## In3IrO6 [R-3]
MS1 results
remark: doubtful: the gap is so narrow that the bands may be crossed or inverted
calculated band-gap energy: 0.10 eV

## Ga2TeSe2 [P1], (001) plane strained biaxially by -2.4%
HSE06 results
calculated band-gap energy: 1.98 eV

## C7H5Br2NO2 [P-1], uniaxially strained by -1.5% along [001]
rVV10 results
calculated band-gap energy: 2.60 eV

## Hf2MoCo6Al3 [P4/mmm]
PBEsol results
calculated band-gap energy: 0.00 eV